PbSn5SeS5 [P1]
functional: DFT (PBEsol)
avg. distance from S to its 6 NNs: 2.892 Å

Mg2In3 [R-3m]
functional: PET-MAD-S 1.6 (machine-learned potential)
remark: without LO-TO splitting
maximum zone-center phonon frequency (no LO-TO splitting): 231 cm-1

Zr3S [Cmcm], (010) surface, 5.0 Å film
functional: r²SCAN+SOC
DOS near E_F (about ±0.2 eV): 1.212 states/eV per atom

In5AlN5As [P3m1], neutral O interstitial, 36-atom cell
functional: AM05
calculated maximum bandgap in the neighbourhood of the Fermi energy: 0.202 eV
calculated E_gap (HOMO-LUMO): 0.000 eV

KAs [P212121], (001) surface, 5.8 Å film
functional: HISS
remark: doubtful: it includes the strain energy of another functional's geometry
γ_surf: 0.20 J/m^2

cobalt distannide (CoSn2) [I4/mcm], Ni at the Sn position, 25% Ni
functional: DFT (PBEsol)
DOS near E_F (about ±0.4 eV): 0.790 states/eV per atom

Rh8In [I4/mmm]
functional: hybrid DFT (HSE06)
calculated VBM–CBM gap: 0.00 eV

Sb2Si2O7 [C2/m]
functional: hybrid DFT (HSE06)
calculated VBM–CBM gap: 3.30 eV

RuIn3 [P42/mnm]
functional: HSE12s
calculated minimum direct energy gap: 1.034 eV

Ti2AgAl5 [P4/mmm], Fe at the Al position (next to 8 Al and 4 Ti), 1 in 20
functional: DFT (PBEsol)
DOS near E_F (about ±0.4 eV): 0.491 states/eV per atom
electron spin polarization in an energy window around E_F: -9.36 %
total spin magnetic moment of the cell: 1.869 μB
maximum atom-resolved spin moment: 1.930 μB

RbNa2SbO4 [I-42m]
functional: MACE-MPA-0 (machine-learned potential)
formation energy: -1.73 eV/atom

HfAgZn [P-6m2], (11-20) surface, 4.5 Å film
functional: hybrid DFT (HSE06)
calculated VBM–CBM gap: 0.00 eV

Mn14FeCo [P4/mmm], neutral vacancy on the Mn sublattice (site 2 of 5), 32-atom cell
functional: DFT (r2SCAN)
remark: doubtful: the cell may not be fully relaxed
average nearest-neighbor outward relaxation at the defect site: 0.003 Å
maximum atomic displacement in the host lattice: 0.060 Å

cadmium diarsenide (CdAs2) [I4122], vanadium at the Cd position, 1 in 16
functional: DFT (r2SCAN)
total spin magnetic moment of the cell: 2.99 μB
maximum atom-resolved spin moment: 2.612 μB

Al8C3N4 [R-3m], P at the C position (6-fold site), 1 in 9
functional: hybrid DFT (HSE06)
ΔE_sub: 2.16 eV

A15 niobium-germanium
functional: PET-OMat-S (machine-learned potential)
formation energy: -0.29 eV/atom

monoclinic indium vanadate [C2/m], Zr at the vanadium position (site 1 of 2), 1 in 4
functional: hybrid DFT (HSE06)
unit-cell parameter a: 9.961 Å
b lattice parameter: 10.02 Å
unit cell dimension c: 7.060 Å
average bond length at the dopant site (4 nearest neighbors): 2.006 Å
ΔV_atom/V_atom: 2.385 %

Ta5VSn2 [P-4m2], Nb substituting for V, 1 in 4
functional: DFT (PBEsol)
ΔE_sub: -0.34 eV

RhAg2Zn5 [I4/mmm], (100) surface, 3.9 Å film
functional: DFT (r2SCAN)
average nearest-neighbor distance ⟨d_NN⟩: 2.537 Å
geometric slab thickness excluding atomic radii: 3.233 Å
shortest nearest-neighbor distance: 2.439 Å

Ti3SnC [C2/m], Ta at the Ti position (site 2 of 2), 1 in 18
functional: DFT (r2SCAN)
DOS near E_F (about ±0.4 eV): 0.865 states/eV per atom

Ca2Ir2In [P4/mbm], (100) surface, 6.9 Å film
functional: DFT (LDA)
remark: doubtful: it includes the strain energy of another functional's geometry
γ_surf: 1.56 J/m^2

MnCo2Al [P4/mmm], neutral Al vacancy, 32-atom cell
functional: DFT (r2SCAN)
DOS near E_F (about ±0.4 eV): 0.559 states/eV per atom
electron spin polarization in an energy window around E_F: 2.60 %
total spin magnetic moment of the cell: 43.5 μB
maximum atom-resolved spin moment: 3.216 μB

NbIr [Pmma]
functional: HISS
DOS near E_F (about ±0.4 eV): 0.676 states/eV per atom

CoPt3Ni2 [Cmmm], (010) surface, 5.7 Å film
functional: WC
DOS near E_F (about ±0.2 eV): 1.503 states/eV per atom
electron spin polarization in an energy window around E_F: -48.08 %
maximum atom-resolved spin moment: 2.068 μB

ordered W0.5Mo0.5S0.5Te1.5 [Pm], I at the Te position (site 3 of 6), 1 in 12
functional: DFT (LDA)
DOS near E_F (about ±0.4 eV): 0.358 states/eV per atom

ordered MoS0.5Te1.5 [P-6m2], neutral Mo-on-Te antisite (site 1 of 3), 48-atom cell
functional: r²SCAN+rVV10
remark: doubtful: the moment doesn't fit the electron count, so bands are partly filled on this k-mesh
total spin magnetic moment of the cell: 1.877 μB
maximum atom-resolved spin moment: 1.076 μB

BaMnPF [P4/nmm], (100) surface, 7.9 Å film
functional: LDA+U
total magnetic moment per atom: 1.13 μB per atom

Ni2PtF8 [C2/m]
functional: HLE16
remark: not the ground state
maximum atom-resolved spin moment: 1.639 μB

Rb2ThCl2I4 [C2/m], neutral I-on-Cl antisite, 36-atom cell
functional: DD-PBE0
calculated maximum bandgap in the neighbourhood of the Fermi energy: 5.346 eV
calculated E_gap (HOMO-LUMO): 5.346 eV

ordered Rb0.6Li0.4I [Immm], (010) surface, 12.2 Å film
functional: DFT (r2SCAN)
CBM depth below vacuum: 1.59 eV

ordered In2S1.5Se1.5 [Cm], neutral vacancy on the In sublattice (site 4 of 4), 30-atom cell
functional: HSEsol
calculated maximum bandgap in the neighbourhood of the Fermi energy: 1.059 eV
calculated E_gap (HOMO-LUMO): 1.059 eV
total spin magnetic moment of the cell: 1 μB
maximum atom-resolved spin moment: 0.365 μB

LaIrSbO6 [P312]
functional: HSE12s
maximum atom-resolved spin moment: 0.798 μB